Calculated properties

* Zn4FeGaO7 (P3m1): r2SCAN+U enthalpy of formation -1.7 eV atom⁻¹
* K35F39 (P2/m): DFT-r2SCAN electronic contribution to the dielectric constant 1.96
* AgCuSe (Cmcm): DFT-HSE06 calculated E_g (direct) 0.68 eV
* LaPt2Be (P6_222): DFT-r2SCAN ρ 12.00 g/cm³, formation energy with respect to competing phases 75 meV per atom, cohesive energy 5.79 eV atom⁻¹, total density of states (TDOS) at E_F 0.61 per eV per atom